Calculated properties

B2GP-PLYP-D3(BJ)//ωB97X-D3(BJ) run on gaseous GaMe2(hmds), name: (bis(trimethylsilyl)amido)dimethylgallium (remark: not checked against measurements) finished: adiabatic ionisation energy = 7.70 eV, electron affinity E(optimized neutral) − E(optimized anion) = 0.12 eV, vertical detachment energy (VDE) of the anion = 1.29 eV
r2SCAN-D4//ωB97X-D3(BJ) run on gaseous SeCl(OtBu), name: (tert-butoxo)chloroselenium (remark: not checked against measurements; the ion is at best metastable) finished: adiabatic ionisation energy = 8.15 eV